Calculated properties

compound	symmetry	case	method	remark	total magnetization of the cell [μB]	largest local spin magnetic moment μ_spin [μB]
2H-BaNiO3	P63/mmc	Ca substituting for Ni, 1 in 6	GGA-PBEsol	-	1.973	0.240
Na3TaS4 (sodium tetrathiotantalate)	No. 121	calcium substituting for sodium (Ca(Na)) (site 1 of 2), 1/15 substitution	DFT-LDA	doubtful	0.000	0.000
Y2S3 (diyttrium trisulfide)	No. 62	arsenic substituting for sulfur (As(S)) (5-fold site), doped with 4.17% arsenic	GAM	-	1	0.283
NiRhF6	No. 149	neutral fluorine self-interstitial (F(i)), 24 atoms/cell	LDA+U	-	8	1.752